Computed values

Q: What does r²SCAN give for Cd₃HgSe₃Te (space group #156)?
A: The density ρ is 6.140 g/cm^3, the average nearest-neighbor distance ⟨dNN⟩ is 2.686 angstrom, the unit-cell parameter a is 4.420 angstrom, the lattice constant c is 14.42 angstrom and the mean bond length between the Cd site and its 4 nearest neighbours is 2.691 angstrom.

Q: What does GGA-PBEsol give for N₃Ti₂Y (space group #139) (external pressure of 4.5 GPa)?
A: The softest optical mode frequency at q = 0 (negative if unstable) is 196.4 1/cm.

Q: What does GGA-PBEsol give for Pt₂RuZn₃Zr₃ (space group #189)?
A: The elastic constant C33 is 158.4 GPa, the elastic constant C44 is 66.20 GPa, the Poisson's ratio (Voigt–Reuss–Hill average) is 0.359, the polycrystalline P-wave velocity is 4.605 km/s, the polycrystalline transverse sound velocity is 2.159 km/s and the Debye temperature (elastic) is 283.2 K.

Task: estimate the GGA-PBEsol result for MoSnW₆ (space group #200).
Answer: bulk resistivity at room temperature 36 micro-ohm cm

Task: estimate the r²SCAN result for ordered In₀.₅Al₀.₅Sb (space group #65) (remark: doubtful).
Answer: average DOS within approximately ±0.2 eV of the Fermi level 0.431 states/eV per atom and mean Fermi velocity ⟨vF⟩ 8.418 10⁵ m/s

Task: estimate the SevenNet-l3i5 (machine-learned potential) result for ordered SnS₀.₆Te₀.₄ (space group #12).
Answer: incompressibility 48 GPa

Task: estimate the GGA-PBEsol result for Cs4KF5 (space group I4).
Answer: volume per atom 25 Å³/atom

Task: estimate the HSE result for CaCd₂Te₄Zn (space group #160).
Answer: theoretical Eg 1.7 eV

Q: What does SOGGA11 give for aluminum vanadate (space group #12)?
A: The formation energy from the elements is -2.3 eV/atom.

Task: estimate the r²SCAN result for AuC₄CuRb₂ (space group #47).
Answer: softest optical mode frequency at q = 0 (negative if unstable) 25.02 1/cm

Q: What does GGA-PBEsol give for Ge₂LaPt₂Sc (space group #164)?
A: The unit-cell parameter a is 4.361 angstrom, the lattice constant c is 7.055 angstrom, the density ρ is 10.28 g/cm^3 and the average nearest-neighbor distance ⟨dNN⟩ is 2.698 angstrom.

Task: estimate the GGA-PBEsol result for F₄LaO₄Y₃ (space group #107).
Answer: total (electronic + ionic) dielectric constant 15

Task: estimate the HSE result for Bi₂Pb₃S₆ (space group #166) (constrained to the Pb₃Bi₂Se₆ lattice).
Answer: theoretical Eg 1.1 eV

Task: estimate the HSE result for CoMnP₂Sr (space group #119) (constrained to the SrMnIrP₂ lattice).
Answer: theoretical Eg 0.0 eV

Q: What does AM05 give for C₃MoNbTa (space group #99)?
A: The volume per atom is 11 Å³/atom.

Task: estimate the HSE result for ordered Zr₂Ge₀.₅Si₀.₅ (space group #97).
Answer: average DOS within approximately ±0.2 eV of the Fermi level 0.398 states/eV per atom

Q: What does MACE-MPA-0 (machine-learned potential) give for CHfN₃V₃ (space group #107)?
A: The volume per atom is 10 Å³/atom.

Q: What does TPSS give for CuNiSb₂ (space group #164) ((112̄0) biaxial strain, ε = +2%)?
A: The average DOS within approximately ±0.2 eV of the Fermi level is 0.380 states/eV per atom and the mean Fermi velocity ⟨vF⟩ is 7.337 10⁵ m/s.

Task: estimate the GGA-PBEsol result for MgRh2Zn (space group Fm-3m) (on the lattice of MgRh2Si).
Answer: average DOS within approximately ±0.2 eV of the Fermi level 0.720 states/eV per atom, mean Fermi velocity ⟨vF⟩ 5.060 10⁵ m/s, orientationally averaged unscreened plasma frequency 6.981 eV and ρ0λ averaged over transport directions 7.226 10⁻¹⁶ Ω m²

Q: What does r²SCAN give for AsAuSn (space group #156) (remark: without LO-TO splitting)?
A: The ω_max(Γ) is 127 1/cm.

Task: estimate the HSE result for AgAsY (space group #194).
Answer: average DOS within approximately ±0.2 eV of the Fermi level 0.485 states/eV per atom

Q: What does PET-OMAD-S (machine-learned potential) give for B2 CoGa (space group #221) (external pressure of 6 GPa)?
A: The polycrystalline P-wave velocity is 5.627 km/s, the polycrystalline transverse sound velocity is 2.708 km/s and the Debye temperature (elastic) is 406.3 K.

Q: What does GGA-PBEsol give for Al2Si (space group P4/nmm)?
A: The average DOS within approximately ±0.2 eV of the Fermi level is 0.404 states/eV per atom, the elastic constant C11 is 133.9 GPa, the elastic constant C12 is 60.16 GPa, the elastic constant C13 is 55.57 GPa, the elastic constant C33 is 150.4 GPa and the elastic constant C44 is -11.72 GPa.

Q: What does r²SCAN give for AcRb₂Se₄Y (space group #10)?
A: The total (electronic + ionic) dielectric constant is 12.